First-principles data

PBE+U gives Al10CuLiO16 (P2/m, No. 10) (remark: doubtful: it includes the strain energy of another functional's geometry) a mixing enthalpy with respect to Pmna LiAl5O8 and Pmna CuAl5O8 of 2.796 meV per atom.